First-principles data

With transition-state theory on ωB97M-V//r²SCAN+rVV10, we obtain for the reaction [C5H7O2]* + TiCl4 → Cl* + [C5H7O2]TiCl3 at a full inhibitor layer of acetylacetone (enol) (bound by Hacac + NH2* → C5H7O2* + NH3; 3.4 per nm²) on amorphous Si3N4 with 4.3 NH2 and 4.3 NH per nm² (1.16 nm² cell, gas at 10 Pa) (remark: not checked against measurements; a higher saddle may lie on the way; its edge-sharing tetrahedra may be unusually reactive; one patch of a glass that a learned potential made; the slab has a lower form; with estimated vibrations) a Arrhenius activation energy of the reaction from the adsorbed state (250 °C) of 3.34 eV, a log10 of the rate constant of the reaction from the adsorbed state in s⁻¹ (250 °C) of -19.1, a log10 of the reverse rate constant in s⁻¹ (250 °C) of -20.9 and a log10 of the reaction probability per collision (250 °C) of -27.6. Calculations on the reaction HfCl4 → HfCl3* + Cl* at a full inhibitor layer of iodoethane (bound by EtI → C2H4* + I* + ½ H2; 2.5 per nm²), less one molecule per cell, on bare ruthenium(0001) (lateral cell area 1.57 nm², under 10 Pa of gas) with transition-state theory on rev-vdW-DF2//r²SCAN+rVV10 (remark: not checked against measurements; from a constrained structure, not a true saddle; with estimated vibrations) yield a Arrhenius activation energy of the reaction from the adsorbed state (250 °C) of 0.47 eV, a log10 of the rate constant of the reaction from the adsorbed state in s⁻¹ (250 °C) of 8.6, a log10 of the reverse rate constant in s⁻¹ (250 °C) of 9.1 and a log10 of the forward rate per site in s⁻¹, ignoring the reverse reaction (250 °C) of 4.1. Calculations on the reaction O-H* + Si(nPr)(OMe)3 → O-Si(nPr)(OMe)2* + MeOH (Si(nPr)(OMe)3 = trimethoxy(propyl)silane) on a-HfO₂ (6.7 OH/nm²) (lateral cell area 1.19 nm², under 10 Pa of gas) with transition-state theory on rev-vdW-DF2//r²SCAN+rVV10 (remark: this method missed its lab check on sticking probabilities; one patch of a glass that a learned potential made) yield a Arrhenius activation energy of the reaction from the adsorbed state (250 °C) of 0.48 eV, a log10 of the rate constant of the reaction from the adsorbed state in s⁻¹ (250 °C) of 6.2 and a log10 of the reaction probability per collision (250 °C) of -4.1. Calculations on the reaction Ru(PhEt)(Et-chd) → Ru(PhEt)* + Et-chd* (Ru(PhEt)(Et-chd) = (1-ethyl-1,4-cyclohexadiene)(ethylbenzene)ruthenium) at a full inhibitor layer of bis(dimethylamino)dimethylsilane (bound by SiMe2(NMe2)2 → SiC4H12N* + C2H6N*; 1.1 per nm²), less one molecule per cell, on bare TiN(100) (1.78 nm² cell, gas at 10 Pa) with transition-state theory on rev-vdW-DF2//r²SCAN+rVV10 (remark: not checked against measurements; from a constrained structure, not a true saddle; its electronic state is in doubt; with estimated vibrations) yield a Arrhenius activation energy of the reaction from the adsorbed state (250 °C) of 0.77 eV, a log10 of the rate constant of the reaction from the adsorbed state in s⁻¹ (250 °C) of 5.6, a log10 of the reverse rate constant in s⁻¹ (250 °C) of -2.7 and a log10 of the reaction probability per collision (250 °C) of -3.4. Calculations on the reaction MoCl5 → MoCl4* + Cl* at a full inhibitor layer of butyl(dimethylamino)dimethylsilane (bound by SiMe2(nBu)(NMe2) → SiC8H20N* + ½ H2; 2.0 per nm²), less one molecule per cell, on bare tungsten(110) (lateral cell area 1.48 nm², under 10 Pa of gas) with transition-state theory on rev-vdW-DF2//r²SCAN+rVV10 (remark: not checked against measurements; from a constrained structure, not a true saddle; its electronic state is in doubt; with estimated vibrations) yield a Arrhenius activation energy of the reaction from the adsorbed state (400 °C) of 0.43 eV, a log10 of the rate constant of the reaction from the adsorbed state in s⁻¹ (400 °C) of 10.0 and a log10 of the forward rate per site in s⁻¹, ignoring the reverse reaction (400 °C) of 4.1. Calculations on the reaction SiMe3(NMe2) → SiMe3* + NMe2* (opening one of the surface's Si-O bonds; SiMe3(NMe2) = (dimethylamino)trimethylsilane) on dried amorphous SiO2, with strained, exposed Si and 1.4 free OH per nm² (1.45 nm² cell, gas at 10 Pa) with transition-state theory on rev-vdW-DF2//r²SCAN+rVV10 (remark: this method missed its lab check on sticking probabilities; a lower path may exist; an unconfirmed saddle; one patch of a glass that a learned potential made; the slab has a lower form; with estimated vibrations) yield a Arrhenius activation energy of the reaction from the adsorbed state (250 °C) of 0.97 eV, a log10 of the rate constant of the reaction from the adsorbed state in s⁻¹ (250 °C) of 5.5, a log10 of the reverse rate constant in s⁻¹ (250 °C) of -11.1 and a log10 of the reaction probability per collision (250 °C) of -0.1. With transition-state theory on optB88-vdW//r²SCAN+rVV10, we obtain for the reaction Zr(NMe2)4 → C8H23N4Zr* + H* (by C-H scission; Zr(NMe2)4 = tetrakis(dimethylamido)zirconium) on bare cobalt(0001) (lateral cell area 0.84 nm², under 10 Pa of gas) (remark: r2SCAN+rVV10 missed its lab check on sticking probabilities; crowded by its periodic images; with estimated vibrations) a Arrhenius activation energy of the reaction from the adsorbed state (250 °C) of 0.64 eV, a log10 of the rate constant of the reaction from the adsorbed state in s⁻¹ (250 °C) of 7.0, a log10 of the reverse rate constant in s⁻¹ (250 °C) of 6.1 and a log10 of the reaction probability per collision (250 °C) of 0.0. Calculations on the reaction Hf(OtBu)4 → C16H35HfO4* + H* (by C-H scission; Hf(OtBu)4 = tetrakis(tert-butoxo)hafnium) at a full inhibitor layer of 3-hexyne (bound by hexyne → C6H9* + ½ H2; 2.7 per nm²), less one molecule per cell, on bare copper(111) (lateral cell area 1.48 nm², under 10 Pa of gas) with transition-state theory on rev-vdW-DF2//r²SCAN+rVV10 (remark: not checked against measurements; the inhibitors move aside, over an unknown barrier; with estimated vibrations) yield a Arrhenius activation energy of the reaction from the adsorbed state (250 °C) of 1.67 eV, a log10 of the rate constant of the reaction from the adsorbed state in s⁻¹ (250 °C) of -4.5, a log10 of the reverse rate constant in s⁻¹ (250 °C) of 5.1 and a log10 of the reaction probability per collision (250 °C) of -18.1.